Simulation summary

Crystal & Symmetry & Theory & Result \\
\hline
CsIn4I5 & C2/m, no. 12 & r2SCAN+rVV10 & Cs 5p PDOS per atom integrated over occupied states 6.0; normalized first moment of the occupied Cs 5p projected density of states about the VBM -8.55 eV; In 5s PDOS per atom integrated over occupied states 1.9; normalized first moment of the occupied In 5s projected density of states about the VBM -3.11 eV; In 5p PDOS per atom integrated over occupied states 1.0; I 5p PDOS per atom integrated over occupied states 5.3 \\
Na2Bi5AuO11 & P4/mbm, no. 127 & DFT (r2SCAN) & Bi 6s PDOS per atom integrated over occupied states 1.6; normalized first moment of the occupied Bi 6s projected density of states about the VBM -8.94 eV; Bi 6p PDOS per atom integrated over occupied states 1.3; normalized first moment of the occupied Bi 6p projected density of states about the VBM -4.00 eV; Au 5d PDOS per atom integrated over occupied states 8.8; normalized first moment of the occupied Au 5d projected density of states about the VBM -4.60 eV \\
C14H15NO5 & P-1, no. 2 & r2SCAN+rVV10 & C 2p PDOS per atom integrated over occupied states 2.7; normalized first moment of the occupied C 2p projected density of states about the VBM -5.24 eV; H 1s PDOS per atom integrated over occupied states 0.7; normalized first moment of the occupied H 1s projected density of states about the VBM -5.54 eV; O 2p PDOS per atom integrated over occupied states 4.4; normalized first moment of the occupied O 2p projected density of states about the VBM -4.28 eV \\
MgCoTeO6 & P312, no. 149 & r2SCAN+U & O 2p PDOS per atom integrated over occupied states 5.0; normalized first moment of the occupied O 2p projected density of states about the VBM -2.78 eV \\